Calculated properties

Calculations on Zn2Cd3SSe4 in Imm2 (+1.5% (001) biaxial strain) with vdW-DF2 yield a cell volume per atom of 29.2 Å³ per atom.